Simulation summary

Compound	System	Theory	Remark	A_iso(⁶¹Ni) [MHz]	Dipolar hyperfine parameter T for ⁶¹Ni (A∥ = A_iso + 2T) [MHz]
rutile titanium dioxide	nickel at the titanium position, charge +1, spin 1/2, about C1 symmetry, nucleus: Ni with 6 O at 1.85 to 1.89 Å, part of the defect, 1.85 Å from the atom with the most spin	DD-PBE0 on HSE06 geometries	transition-metal guests' couplings missed their lab check; this charge is never the stable one; the ground state is unsure	16.2	-2.61